Compound	Functional	Stretched Mo-H bond length in the TS geometry (bond breaking) [angstrom]	Imaginary frequency of the transition state (magnitude, rigid slab) [cm⁻¹]	q_Bader(ads) at the TS [e]	Zero-point energy contribution to the forward activation barrier [eV]
reaction MoHCp(CO)* → MoCp(CO)* + H* on Mo(110)	rev-vdW-DF2	3.04	697	-1.29	-0.04